* W2Mo2SeTe7 [Pm]: rVV10 DOS near E_F (about ±0.4 eV) 0.319 states/eV per atom